When Nb2Co3Cu [Ama2] is calculated with MACE-MPA-0 (machine-learned potential), the K_0 is 210 GPa.
When the (10-10) surface of MgPtSn [P-62m] (10.7 Å film) is calculated with DFT (PBEsol), the γ_surf is 1.27 J/m².
When a (001) slab of orthorhombic YCrO3 (5.2 Å thick film) is calculated with r2SCAN meta-GGA (remark: not the ground state), the ionisation energy is 4.73 eV.
When a (10-10) slab of Pb3Sn3S2Se4 [P-3m1] (3.6 Å thick film) is calculated with HSE06 hybrid DFT (remark: doubtful: it includes the strain energy of another functional's geometry), the γ_surf is 0.37 J/m².
We ran PBEsol+D3 on a neutral Al-on-As antisite defect (site 6 of 6) in GaAl2As3 [Pm] (vs. pure elements, 24 atoms/cell) (remark: doubtful: it includes the strain energy of another functional's geometry) and found that its E_f is 3.23 eV.
We ran HSE06 hybrid DFT on a (100) slab of KNaSmNbO5 [P4/nmm] (5.6 Å thick film) and found that its theoretical E_gap is 4.07 eV.
We ran DFT-LDA on B at the C position (site 1 of 3) in ZrTi5C6 [P-3m1] (site fraction 1/24) and found that its DOS near E_F (about ±0.4 eV) is 0.176 states/eV per atom.
When the (100) surface of Sr2AuCu [P21/m] (11.5 Å film) is calculated with vdW-DF, the workfunction is 2.10 eV.
When SrRhNiSb2 [P4/nmm] is calculated with r2SCAN meta-GGA, the atomic volume is 21.2 Å^3/atom.
We ran DFT (PBEsol) on a (100) slab of Hg3Zn2Te5 [Imm2] (4.5 Å thick film) and found that its γ_surf is 0.19 J/m².
We ran LDA+U on a (001) slab of perovskite InCrO3 (10.3 Å thick film) (remark: not the ground state) and found that its maximum local spin moment is 2.846 μB.
When a (100) slab of CrIr2Rh [I-4m2] (5.6 Å thick film) is calculated with r²SCAN+rVV10 (remark: doubtful: it includes the strain energy of another functional's geometry), the γ_surf is 3.15 J/m².
We ran DFT-LDA on a (100) slab of Cd4HgO5 [C2/m] (14.4 Å thick film) (remark: doubtful) and found that its workfunction is 5.12 eV.
When neutral interstitial N in Mg2TiSn [P4/mmm] (vs. pure elements, 32 atoms/cell) is calculated with optB88-vdW (remark: doubtful: it includes the strain energy of another functional's geometry), the E_f is -2.59 eV.
We ran DFT (PBEsol) on KLiTa2O6 [R3] and found that its maximum zone-centre phonon frequency ω_max of the modelled cell is 937.0 1/cm.
We ran r2SCAN meta-GGA on a (11-20) slab of SrZrPI [R3m] (6.1 Å thick film) and found that its DOS near E_F (about ±0.2 eV) is 0.621 states/eV per atom.
We ran HSE06 hybrid DFT on YNiZn3 [P21/m] and found that its theoretical E_gap is 0.00 eV.
When Cl at the P position in Ba4GeP [P4/mmm] (site fraction 1/4) is calculated with HSE06 hybrid DFT, the DOS near E_F (about ±0.4 eV) is 0.515 states/eV per atom.
When a neutral As vacancy (site 1 of 3) in GaAl6P4As3 [R3m] (calculated in a cell of 42 atoms) is calculated with r2SCAN meta-GGA, the average outward movement of the atoms coordinating the defect site is -0.269 Å and the largest host-atom relaxation distance is 0.349 Å.
We ran rVV10 on Ge at the Mo position in rhombohedral MoS2 (site fraction 1/16) (remark: doubtful: the moment doesn't fit the electron count, so bands are partly filled on this k-mesh) and found that its total spin moment per cell is 1.75 μB and its maximum local spin moment is 0.184 μB.
We ran DFT-LDA on Cl at the F position (site 1 of 3) in CuZnF5 [C2/c] (site fraction 1/20) (remark: not the ground state) and found that its total spin moment per cell is 0.000 μB and its maximum local spin moment is 0.000 μB.
We ran HSE06 hybrid DFT on a (010) slab of In5AsSb4 [Imm2] (11.4 Å thick film) and found that its conduction band minimum below the vacuum level is 3.87 eV.
We ran HSEsol on a (110) slab of CsCl-type ScAu (4.7 Å thick film) (remark: doubtful: it includes the strain energy of another functional's geometry) and found that its γ_surf is 1.32 J/m².
When Ir at the Ti position in Ti3Al [P63/mmc] (site fraction 1/18) is calculated with r2SCAN meta-GGA, the cell length a is 5.757 Å, the lattice parameter c is 4.598 Å, the average of the 12 shortest interatomic distances from the doping site is 2.834 Å and the atomic volume change ΔΩ/Ω_0 is -1.458 %.